Within r2SCAN meta-GGA, hexagonal BaMg₆Zn₄ intermetallic [P6̄m2, No. 187] is found to have a unit-cell parameter a of 7.818 Å and a cell parameter along the c axis of 4.539 Å. Within r2SCAN meta-GGA, a F atom occupying an O lattice site (site 1 of 4) in orthorhombic K₂ZnSi₂O₆ [C222₁, No. 20] (1 out of 24) is found to have a unit-cell parameter a of 6.444 Å, a cell parameter along the b axis of 9.612 Å, a cell parameter along the c axis of 10.44 Å, an average of the 2 shortest interatomic distances from the doping site of 1.838 Å and a relative change in volume per atom of 3.090 %. W substituting for Nb in cubic perovskite BaNbO3 [Pm-3m] (1 in 7) was studied in r2SCAN meta-GGA, where its unit-cell parameter a equals 4.091 Å, its average of the 6 shortest interatomic distances from the doping site equals 2.022 Å and its relative change in volume per atom equals -0.638 %. Within DFT (PBEsol), a Cu atom occupying an Au lattice site in monoclinic Ba₂AuS₃ (barium gold sulfide) [C2/m, No. 12] (1 out of 5) is found to have a unit-cell parameter a of 6.498 Å, a cell parameter along the b axis of 15.34 Å, a cell parameter along the c axis of 4.254 Å, an average of the 4 shortest interatomic distances from the doping site of 2.328 Å and a relative change in volume per atom of -1.003 %. A S atom occupying an O lattice site (site 2 of 4) in tetragonal Ba₃ZrTa₂O₉ (barium zirconium tantalum oxide) [P4/mmm, No. 123] (1 out of 18) was studied in r2SCAN meta-GGA, where its unit-cell parameter a equals 4.135 Å, its cell parameter along the c axis equals 12.82 Å, its average of the 2 shortest interatomic distances from the doping site equals 2.410 Å and its relative change in volume per atom equals 3.798 %. Within r2SCAN meta-GGA, monoclinic Sc₂ZnSnN₄ (scandium zinc tin nitride) [Pm, No. 6] is found to have a unit-cell parameter a of 5.332 Å, a cell parameter along the b axis of 3.470 Å and a cell parameter along the c axis of 6.027 Å. A Ta atom occupying a Nb lattice site in monoclinic TiNbWAl₉ intermetallic [Cm, No. 8] (1 out of 5) was studied in r2SCAN meta-GGA, where its unit-cell parameter a equals 9.276 Å, its cell parameter along the b axis equals 3.805 Å, its cell parameter along the c axis equals 11.40 Å, its average of the 12 shortest interatomic distances from the doping site equals 2.803 Å and its relative change in volume per atom equals 0.018 %. Within r2SCAN meta-GGA, a F atom occupying an O lattice site (next to 1 Ca and 2 Sn) in monoclinic K₂CaSnO₄ (potassium calcium tin oxide) [P2/m, No. 10] (1 out of 16) is found to have a unit-cell parameter a of 5.859 Å, a cell parameter along the b axis of 3.408 Å, a cell parameter along the c axis of 6.434 Å and a relative change in volume per atom of 2.955 %. Within r2SCAN meta-GGA, a Ga atom occupying an In lattice site (next to 12 In) in cubic YIn₇ intermetallic [Fm3̄m, No. 225] (1 out of 28) is found to have a unit-cell parameter a of 9.339 Å, an average of the 12 shortest interatomic distances from the doping site of 3.253 Å and a relative change in volume per atom of -0.877 %. Within r2SCAN meta-GGA, a Bi atom occupying a Ge lattice site (site 3 of 3) in monoclinic Si₄CGe₃ [C2, No. 5] (1 out of 24) is found to have a unit-cell parameter a of 11.70 Å, a cell parameter along the b axis of 5.284 Å, a cell parameter along the c axis of 10.45 Å, an average of the 4 shortest interatomic distances from the doping site of 2.623 Å and a relative change in volume per atom of 0.971 %. rhombohedral Sc₈Ge₃BiTe₄ [R3̄m, No. 166] was studied in r2SCAN meta-GGA, where its unit-cell parameter a equals 8.141 Å and its cell parameter along the c axis equals 20.20 Å. Within DFT (PBEsol), a Sr atom occupying an In lattice site in indium monotelluride-II (1 out of 16) is found to have a unit-cell parameter a of 6.193 Å, an average of the 6 shortest interatomic distances from the doping site of 3.177 Å and a relative change in volume per atom of 1.774 %. A Br atom occupying a S lattice site in tetragonal zirconium monosulfide (ZrS) [P4/nmm, No. 129] (1 out of 16) was studied in r2SCAN meta-GGA, where its unit-cell parameter a equals 3.600 Å, its cell parameter along the c axis equals 5.637 Å, its average of the 6 shortest interatomic distances from the doping site equals 2.855 Å and its relative change in volume per atom equals 1.494 %. tetragonal Pb₃SnSe₃Te [P4mm, No. 99] was studied in r2SCAN meta-GGA, where its unit-cell parameter a equals 4.398 Å, its cell parameter along the c axis equals 12.64 Å, its density ρ equals 7.503 g/cm^3, its average nearest-neighbour interatomic distance equals 2.950 Å and its min. internuclear distance equals 2.814 Å. Within r2SCAN meta-GGA, an O atom occupying a N lattice site (site 5 of 8) in monoclinic YSc₄In₃N₈ (yttrium scandium indium nitride) [Pm, No. 6] (1 out of 16) is found to have a unit-cell parameter a of 5.657 Å, a cell parameter along the b axis of 3.263 Å, a cell parameter along the c axis of 10.79 Å, an average of the 6 shortest interatomic distances from the doping site of 2.357 Å and a relative change in volume per atom of -0.061 %. Within r2SCAN meta-GGA, hexagonal Cu₃Sn intermetallic [P6₃/mmc, No. 194] is found to have a unit-cell parameter a of 5.520 Å and a cell parameter along the c axis of 4.260 Å.